Sc4Al2CN [P-3m1, no. 164], on the lattice of Sc4Ga2CN by GGA-PBEsol -> electron-phonon resistivity at 300 K 70.5 micro-ohm cm
ScZr3Al2 [P-4m2, no. 115] by r²SCAN -> electron-phonon resistivity at 300 K 56.5 micro-ohm cm